Simulation summary

- monoclinic HfO2 (space group P21/c), S on O's site next to interstitial O: r²SCAN (remark: S_O–O_i(+2) has rearranged away from the named sites) metastable charge-state transition level (3+/2+) referenced to the VBM 0.16 eV, metastable charge-state transition level (2+/+) referenced to the VBM 2.64 eV